DFT results

formula	case	method	remark	log10 of the net rate per site in s⁻¹ at 150 °C, ignoring competing reactions	log10 of the net rate per site in s⁻¹ at 250 °C, ignoring competing reactions	log10 of the net rate per site in s⁻¹ at 350 °C, ignoring competing reactions
amorphous SiO2 surface with an OH density of 4.1 nm⁻²	reaction O-H* + Ru(tmm)(CO)3 → O-Ru(CO)3(tmm·H)* (Ru(tmm)(CO)3 = tricarbonyl(trimethylenemethane)ruthenium) at a full inhibitor layer of butyl(dimethylamino)dimethylsilane (bound by SiMe2(nBu)(NMe2) + H* → SiC6H15* + C2H7N; 2.1 per nm²), 1.45 nm² surface unit cell, gas-phase pressure of 10 Pa	transition-state theory on HSE06-D3(BJ)//r2SCAN+rVV10	not checked against measurements; from a constrained structure, not a true saddle; one patch of a glass that a learned potential made; the product can fall back, so it assumes a further step that takes 1 s; the slab has a lower form; with estimated vibrations	-19.1	-18.2	-17.5